Computed values

Formula	System	Method	Remark	¹¹⁵In quadrupolar coupling constant C_Q [MHz]
InGaZnO4 in the amorphous state	In atom (bonded to 6 O; to 5 O without the defect; 3.83 Å from the defect) at interstitial H (charge -1; as H on metal; nearest metals Ga at 1.6 Å, Zn at 2.0 Å, Ga at 2.8 Å, In at 3.0 Å and Ga at 3.3 Å)	HSE06 on r2SCAN geometries	such values missed their lab check, which had only other elements; a learned potential made the glass; usually not the lowest form at this charge; includes a lasting rearrangement of the glass	247